First-principles data

hexagonal boron nitride, B$_\text{N}$-C$_\text{N}$, at the measured lattice, charge +1, atom: B with 3 B at 1.55 to 1.90 Å and 1 C at 1.68 Å, part of the defect by r²SCAN -> net Bader charge on B in the ground state -0.12 e, shift in the QTAIM atomic charge of B from its value in the defect-free crystal -2.34 e
tungsten mononitride (space group Pm$\bar{3}$m), V_W–B complex, B in 3-fold N coordination by r²SCAN -> net Bader charge of boron 2.19 e, Bader atomic volume of boron 2.0 Å³